[HISS] HgZn5S6 (P3m1), neutral Hg-on-Zn antisite (site 4 of 5), 48-atom cell: computed largest energy gap near the Fermi level = 2.490 eV, computed gap between the highest occupied and lowest unoccupied levels = 2.490 eV
[SCAN0] Sn2As2Te5 (P-3m1, #164), point defect P_As, 12.5% P doping (remark: doubtful): computed largest energy gap near the Fermi level = 0.753 eV, computed gap between the highest occupied and lowest unoccupied levels = 0.753 eV
[HSE06 hybrid DFT] Cs5CuAs2 (R-3m, #166), point defect Rb_Cs (14-fold site), 1-in-20 replacement (remark: doubtful): computed largest energy gap near the Fermi level = 1.272 eV, computed gap between the highest occupied and lowest unoccupied levels = 1.272 eV
[RS-DDH] Al2S3 (I41md), neutral S vacancy (2-fold site), 40-atom cell: computed largest energy gap near the Fermi level = 4.611 eV, computed gap between the highest occupied and lowest unoccupied levels = 4.611 eV; vs expt.: undoped Al2S3 (α, P61): band gap = 4.1 eV (300 K)